{"formula": "Ag2InGaTe4", "sg": "I-42m", "xc": "r²SCAN+rVV10", "average Ag Bader charge [e]": 0.13, "average In Bader charge [e]": 0.84, "average Ga Bader charge [e]": 0.72, "average Te Bader charge [e]": -0.45}
{"formula": "WMo₂Ga₈", "sg": "C2/m", "xc": "r²SCAN", "average W Bader charge [e]": -0.01, "average Mo Bader charge [e]": 0.09, "average Ga Bader charge [e]": -0.02}
{"formula": "Tl₃ScF₆", "sg": "Fm-3m", "xc": "r²SCAN", "average Tl Bader charge [e]": 0.89, "average Sc Bader charge [e]": 2.22, "average F Bader charge [e]": -0.82}
{"formula": "CsAgTc₂O₈", "sg": "C2/m", "xc": "r²SCAN", "average Cs Bader charge [e]": 0.94, "average Ag Bader charge [e]": 0.84, "average Tc Bader charge [e]": 2.57, "average O Bader charge [e]": -0.86}
{"formula": "La2IrGa2", "sg": "C2/m", "xc": "r²SCAN", "average La Bader charge [e]": 1.39, "average Ir Bader charge [e]": -1.61, "average Ga Bader charge [e]": -0.59}
{"formula": "Ba₂Nb₃WO₁₂", "sg": "R-3m", "xc": "r²SCAN+U", "average Ba Bader charge [e]": 1.67, "average Nb Bader charge [e]": 2.91, "average W Bader charge [e]": 2.95, "average O Bader charge [e]": -1.25}
{"formula": "LiCeCuP₂", "sg": "P3m1", "xc": "r²SCAN", "average Li Bader charge [e]": 0.85, "average Ce Bader charge [e]": 1.67, "average Cu Bader charge [e]": 0.22, "average P Bader charge [e]": -1.37}
{"formula": "K2CeYTe4", "sg": "P2/m", "xc": "r²SCAN+rVV10", "average K Bader charge [e]": 0.79, "average Ce Bader charge [e]": 1.71, "average Y Bader charge [e]": 1.89, "average Te Bader charge [e]": -1.30}
{"formula": "Ti6O11(OH)2", "sg": "C2/m", "xc": "r²SCAN", "average Ti Bader charge [e]": 2.34, "average O Bader charge [e]": -1.18, "average H Bader charge [e]": 0.64}
{"formula": "TlHI₂", "sg": "P2₁/c", "xc": "r²SCAN+rVV10", "average Tl Bader charge [e]": 0.61, "average H Bader charge [e]": 0.05, "average I Bader charge [e]": -0.33}
{"formula": "BaAc2Tl3", "sg": "P4/mmm", "xc": "r²SCAN", "average Ba Bader charge [e]": 1.16, "average Ac Bader charge [e]": 1.40, "average Tl Bader charge [e]": -1.32}
{"formula": "Li₃CrH₆", "sg": "R-3c", "xc": "r²SCAN", "average Li Bader charge [e]": 0.89, "average Cr Bader charge [e]": 1.25, "average H Bader charge [e]": -0.65}
{"formula": "Zr₄SbAsP₂", "sg": "P-6m2", "xc": "r²SCAN", "average Zr Bader charge [e]": 1.63, "average Sb Bader charge [e]": -1.26, "average As Bader charge [e]": -1.49, "average P Bader charge [e]": -1.89}
{"formula": "Bi₂SiO₅", "sg": "C2/c", "xc": "r²SCAN", "average Bi Bader charge [e]": 2.03, "average Si Bader charge [e]": 3.30, "average O Bader charge [e]": -1.47}
{"formula": "LaMoPO", "sg": "P4/nmm", "xc": "r²SCAN", "average La Bader charge [e]": 2.00, "average Mo Bader charge [e]": 0.58, "average P Bader charge [e]": -1.24, "average O Bader charge [e]": -1.33}
{"formula": "K₃Ag₃Bi₂", "sg": "R-3m", "xc": "r²SCAN+rVV10", "average K Bader charge [e]": 0.75, "average Ag Bader charge [e]": -0.23, "average Bi Bader charge [e]": -0.78}
{"formula": "Nb₁₄WFe", "sg": "P4/mmm", "xc": "r²SCAN", "average Nb Bader charge [e]": 0.12, "average W Bader charge [e]": -0.99, "average Fe Bader charge [e]": -0.71}
{"formula": "Sr3NiGe2O8", "sg": "P-3m1", "xc": "r²SCAN+U", "average Sr Bader charge [e]": 1.64, "average Ni Bader charge [e]": 1.40, "average Ge Bader charge [e]": 2.41, "average O Bader charge [e]": -1.39}
{"formula": "La₂PdGe₃", "sg": "Imm2", "xc": "r²SCAN", "average La Bader charge [e]": 1.53, "average Pd Bader charge [e]": -0.92, "average Ge Bader charge [e]": -0.72}
{"formula": "NiPtZn3", "sg": "C2/c", "xc": "r²SCAN", "average Ni Bader charge [e]": -0.09, "average Pt Bader charge [e]": -1.03, "average Zn Bader charge [e]": 0.37}
{"formula": "NbV2Ga", "sg": "P4/mmm", "xc": "r²SCAN", "average Nb Bader charge [e]": -0.02, "average V Bader charge [e]": 0.43, "average Ga Bader charge [e]": -0.84}
{"formula": "BaCa₂F₇", "sg": "C2/m", "xc": "r²SCAN", "average Ba Bader charge [e]": 1.73, "average Ca Bader charge [e]": 1.70, "average F Bader charge [e]": -0.73}
{"formula": "La₂PbSb", "sg": "Cmcm", "xc": "r²SCAN+rVV10", "average La Bader charge [e]": 1.46, "average Pb Bader charge [e]": -1.25, "average Sb Bader charge [e]": -1.67}
{"formula": "Mg3MnAu4", "sg": "P4/mmm", "xc": "r²SCAN", "average Mg Bader charge [e]": 1.62, "average Mn Bader charge [e]": 0.97, "average Au Bader charge [e]": -1.46}